Calculated properties

At the r2SCAN-L level, AlV3 [P4/mmm, #123] (-1.6% equibiaxial strain in (100)) shows a DOS within ~0.2 eV of EF of 0.813 states/eV per atom, an average Fermi velocity of 2.540 10⁵ m/s, a strain energy of 6.077 meV per atom and a mean biaxial stress (tension positive) of -4.103 GPa.
According to PET-MAD-S 1.6 (machine-learned potential), PtNiNb [C2/c, #15] (ε_biax = +4.5% in the (001) plane, all other strains zero) has a min. optical phonon freq. at Γ (imag. as negative) of 73.72 cm-1.
At the mBJ level, TaLaBa2O6 [R-3, #148] (+0.8% uniaxial strain parallel to [1-100]) (remark: doubtful: the cells may differ in a second way, such as a distortion that only some of them made, so their differences needn't come from the stated change) shows a theoretical band gap of 4.86 eV.
According to PET-OMat-S (machine-learned potential), Al3NiLa [I4mm, #107] has an incompressibility of 82 GPa.
According to r²SCAN, GaNbTiC [P63mc, #186] has a DOS within ~0.2 eV of EF of 0.288 states/eV per atom.
According to PET-MAD-S 1.6+D3(BJ) (machine-learned potential), hexagonal WSi2 [P6222, #180] (+1% equibiaxial strain in (10-10)) has a strain energy of 3.987 meV per atom and a mean biaxial stress (tension positive) of 4.820 GPa.
At the r²SCAN level, CuAlS2 [P63/mmc] (+2.4% uniaxial strain along [11-20]) shows a length of lattice vector a of 3.542 Å, a unit-cell edge length c of 13.62 Å, a mass per unit volume of 3.419 g/cc, an avg. NN distance rNN of 2.198 Å, a minimum distance from S to its nearest neighbors of 2.131 Å and a longest S bond length in the first coordination shell of 2.131 Å. Measurements on unstrained CuAlS2 (I-42d) find a density of 3.45 g/cm³.
At the HSE level, LaMn2AlGaC [P4mm] shows a DOS within ~0.2 eV of EF of 0.352 states/eV per atom, a spin polarization near the Fermi level of -14.00 % and a highest spin magnetic moment among all atomic sites of 3.450 μ_B.